Calculated properties

r2SCAN+rVV10 predicts that the bismuth indium telluride BiInTe2 in R-3m has an average volume per atom of 33 Å^3/atom.
r2SCAN meta-GGA predicts that the magnesium nickel nitride MgNiN in P4_2/mmc has a crystal density of 4.51 g/cc, a formation energy with respect to competing phases of 113 meV atom⁻¹, an energy of cohesion of 4.12 eV/atom and a density of states at the Fermi energy of 0.31 per eV per atom.
r2SCAN meta-GGA predicts that a (101) slab of Fe-Rh-Al compound Fe3Rh2Al in P4/mmm has a surface energy γ of 2.6 J m⁻².
r2SCAN meta-GGA predicts that a (112) slab of Cd2GeS4 in I-4 has a surface energy γ of 0.5 J m⁻².
r2SCAN meta-GGA predicts that the yttrium hafnium nitride YHfN2 in P4/mmm has a shear elastic modulus of 163 GPa and an elastic modulus (E) of 392 GPa.
r2SCAN meta-GGA gives the hafnium antimonide HfSb2 in C2/m a heat of formation of -0.3 eV/atom.
r2SCAN meta-GGA gives Co8Ir15Zn9 in P-6m2 an incompressibility of 245 GPa.
the study of doping limits (r2SCAN, against HSE06's band edges) gives Pb2P2S6 in P2_1/c an n-type Fermi-level limit below EC of 0.79 eV.